Simulation summary

Zr2PtSi2 in Immm by vdW-DF2 => density of states within about 0.4 eV of the Fermi level 0.570 states/eV per atom
La9Co2Sn3 in P-3m1, neutral Co vacancy, 28-atom cell by PBEsol => density of states within about 0.4 eV of the Fermi level 0.961 states/eV per atom
Ba3RuFe2O9 in P-3m1, neutral Fe vacancy, 30-atom cell by r2SCAN => density of states within about 0.4 eV of the Fermi level 0.282 states/eV per atom, spin polarisation near the Fermi level 80.81 %, net spin moment of the cell 16 μB, largest spin moment on one atom 3.732 μB
Nb$_3$TaTi in P-1, neutral Vac$_{\mathrm{Ti}}$, 30-atom supercell by BEEF-vdW => density of states within about 0.4 eV of the Fermi level 1.430 states/eV per atom
W2C3 in Imm2 by N12 => density of states within about 0.4 eV of the Fermi level 0.361 states/eV per atom
GaPd$_2$Mn in P4/mmm, neutral Pd$_{\mathrm{Ga}}$, 32-atom supercell by HSE06 => density of states within about 0.4 eV of the Fermi level 0.254 states/eV per atom, spin polarisation near the Fermi level -11.30 %, net spin moment of the cell 38.08 μB, largest spin moment on one atom 4.440 μB
La5Zn3 in P4/mmm, Al substituting for Zn (site 1 of 2), 1 in 12 by HSE06 => density of states within about 0.4 eV of the Fermi level 0.796 states/eV per atom
Ca2Pd2Cu in Immm, neutral Ca vacancy, 30-atom cell by r²SCAN+SOC => density of states within about 0.4 eV of the Fermi level 0.342 states/eV per atom
Ni$_2$HfSi$_2$ in P4/nmm, neutral Vac$_{\mathrm{Hf}}$, 40-atom supercell by HSE06 => density of states within about 0.4 eV of the Fermi level 0.372 states/eV per atom
Al$_5$CuTa$_2$ in P4/mmm, neutral Vac$_{\mathrm{Ta}}$ (next to 12 Al), 32-atom supercell by r²SCAN+SOC => density of states within about 0.4 eV of the Fermi level 0.405 states/eV per atom
Mo$_{10}$Ta in C2/m by LDA (VWN) => density of states within about 0.4 eV of the Fermi level 0.607 states/eV per atom
In$_2$AuNiPd in P3m1 by PBEsol => density of states within about 0.4 eV of the Fermi level 0.468 states/eV per atom